DFT results

According to DD-PBE0 on HSE06 geometries, the Li-vacancy pair (LiZn–VO) in IGZO (No. 10) (Ga and Zn ordered in rows, charge 0, spin 1/2, on the O site with 3 In and 1 Zn at a mean 2.12 Å, about Cs symmetry, nucleus: Zn with 4 O at 1.97 to 2.03 Å, 4.85 Å from the atom with the most spin) (remark: this charge is never the stable one) has a quadrupole coupling eQVzz/h of ⁶⁷Zn of 6.24 MHz and a net spin on the atom (in its Voronoi cell) of 0.005 electrons.
According to HSE06, B on Si's site next to interstitial Mn in diamond cubic Si (Fd-3m) (charge 0, spin 2, about Cs symmetry, nucleus: Si with 1 B at 2.08 Å and 3 Si at 2.39 Å, 4.32 Å from the atom with the most spin) (remark: the isotropic part lacks core polarization) has an isotropic ²⁹Si hyperfine coupling a of -9.39 MHz and an axial ²⁹Si hyperfine coupling b (A∥ = a + 2b) of -0.53 MHz.
According to optB88-vdW//r2SCAN+rVV10, the reaction O-[C3H9Si]* + Mo(NtBu)2(NMe2)2 → O-Mo(NtBu)2(NMe2)* + [C3H9Si]NMe2 (Mo(NtBu)2(NMe2)2 = bis(tert-butylimido)bis(dimethylamido)molybdenum) at a full inhibitor layer of (dimethylamino)trimethylsilane (bound by SiMe3(NMe2) + H* → SiC3H9* + C2H7N; 2.8 per nm²) on amorphous SiO2 film surface with an areal OH density of 4.1/nm² (1.45 nm² periodic slab model) (remark: not checked against measurements; from a constrained structure, not a true saddle; one patch of a glass that a learned potential made; the slab has a lower form) has a transition-state energy (relative to the separated reactants) of 1.47 eV and an activation barrier (from the adsorbed state) of 2.48 eV.
At the HSE06 level, a Zr atom occupying a Hf lattice site (ZrHf) in baddeleyite-type hafnia (charge -1, spin 1/2, about C1 symmetry, nucleus: O with 3 Hf at 2.12 to 2.24 Å and 1 Zr at 2.25 Å, 2.25 Å from the atom with the most spin) shows a principal ¹⁷O hyperfine value (smallest in size) of 5.35 MHz, a principal ¹⁷O hyperfine value (middle in size) of 7.55 MHz, a principal ¹⁷O hyperfine value (largest in size) of -11.1 MHz and a core-polarization part of the isotropic ¹⁷O hyperfine coupling of 2.81 MHz.
At the r2SCAN+rVV10//PBE0-D3(BJ) level, the gas-phase reaction cyclo[C(CH2CH3)(SiH3)CHCHCHCH] → cyclo[CH(CH2CH3)CHCHCHCH] + SiH2 (remark: not checked against measurements) shows a reaction enthalpy at 298 K of 267.4 kJ/mol.
According to optB88-vdW on rev-vdW-DF2 geometries, an ordered monolayer of the thiol C6H6S (R-SH → RS* + H*, R = phenyl, H* on a surface anion) on bare monoclinic WO3(001) (1.84 molecules per nm², 1 per cell) (remark: not checked against measurements; protons moved, so the layer isn't quite the equation's product) has a reaction energy per molecule (from the uncoated surface and the gas, negative if favourable) of -1.25 eV.
According to ωB97M-V with measured sublimation enthalpies and rev-vdW-DF2's formation energy of the solid, the reaction 2 Ni(EtCp)2(g) + SiCl4(g) + 4 H2(g) → Ni2Si(s) + 4 EtCpH(g) + 4 HCl(g) (EtCpH: 1-ethylcyclopentadiene) (remark: this method missed its lab check) has a reaction enthalpy at 298 K of -0.15 eV.
At the rev-vdW-DF2 level, a substitutional titanium impurity on a host site 3.9 Å below the stepped (10-15) face of ruthenium (remark: this method missed its lab check on pure metals) shows a substitution energy (Ti taken from solid Ti, Ru returned to solid Ru) of -1.22 eV.